Simulation summary

C₂H₂₀CuLi₂N₆O₂₂P₆ in P1̄, No. 2, (100)-oriented surface, terminated by H₂O over O, from the bulk band edges
functional: r²SCAN+rVV10
electron affinity χ: 4.81 eV

La₂AgP₂O in C2/m, No. 12, (010)-oriented surface, terminated by La₂AgP₂O over La₂AgP₂O, from the bulk band edges
functional: HSE
electron affinity χ: 2.98 eV

CuTi₂O₂(PO₄)₂ in P2₁/c, No. 14, (102̄)-oriented surface, terminated by O over Ti, from the bulk band edges
functional: r²SCAN
electron affinity χ: 5.71 eV

2H-tungsten(IV) telluride in P6₃/mmc, No. 194, (0001)-oriented surface, terminated by Te over W, from the bulk band edges
functional: HSE
electron affinity χ: 3.64 eV